First-principles data

Q: What does vdW-DF3-opt1 give for ZnPt2Sc (I4/mmm, #139)?
A: The density of states within about 0.2 eV of the Fermi energy is 0.290 states/eV per atom and the average electron speed at the Fermi level is 7.378 10⁵ m/s.

Q: What does r2SCAN give for TlPbCsCl6 (P312, #149)?
A: The formation energy is -1.38 eV atom⁻¹.

Task: estimate the HSE06 result for Hg4CdSeTe4 (R3m, #160) ((11-20) biaxial strain, ε = +3%).
Answer: E(ε) − E(0) 13.38 meV per atom and average in-plane stress (tensile positive) 2.079 GPa

Task: estimate the optB88-vdW result for MgCd4S5 (R3m, #160).
Answer: volume 25.2 Å³ per atom